Calculated properties

Calculations on an In atom (bonded to 5 O; to 6 O without the defect; 2.22 Å from the defect) at an O vacancy (charge +2; the missing O was bonded to 3 In and 1 Ga; nearest metals In at 2.2 Å, Ga at 2.2 Å, In at 2.4 Å, In at 2.9 Å and Zn at 3.5 Å) in amorphous form of InGaZnO$_4$ with r²SCAN (remark: such values missed their lab check, which had only other elements; a learned potential made the glass) yield a ¹¹⁵In nuclear quadrupole coupling constant (C_Q) of 185 MHz and a η$_Q$ of 0.61.
With optB86b-vdW on r²SCAN geometries, we obtain for a Rh-on-Ni substitution (Rh$_{\mathrm{Ni}}$) in nickel monoaluminide (Pm-3m) (rich conditions defined by equilibrium with the elemental solids or by vacancy formation energies falling to zero, other intermetallic or compound phases disregarded) (remark: not checked against measurements) a solution energy of Rh under Ni-rich conditions, relative to bulk Rh of -0.58 eV and a solution energy of Rh under Al-rich conditions, relative to bulk Rh of -1.64 eV.